Simulation summary

Within PET-OMat-S (machine-learned potential), Hg6SSe5 (space group P3m1) (remark: without LO-TO splitting) is found to have a highest phonon wavenumber at q = 0 (without LO–TO splitting) of 229 1/cm.